With PET-OMat-S (machine-learned potential), we obtain for monoclinic ordered Hf₁.₅Zr₀.₅CN (No. 12) (-2.4% equibiaxial strain in (001)) a volume per atom of 11.8 Å³/atom.
Calculations on SrCoSO (Cmcm) with DFT-PBE (remark: not the ground state) yield a density of electronic states g(E) within roughly 0.2 eV on either side of the Fermi level of 0.514 states/eV per atom and a highest spin magnetic moment among all atomic sites of 2.297 μB.
With DFT (r2SCAN), we obtain for a 2D slab of CdTeMoO₆ (+1.5% in-plane uniaxial strain perpendicular to the shortest lattice vector) a CBM depth below vacuum of 4.77 eV.
Calculations on a 2D slab of Sc₂MgSe₄ with hybrid DFT (HSE06) yield a CBM depth below vacuum of 3.72 eV.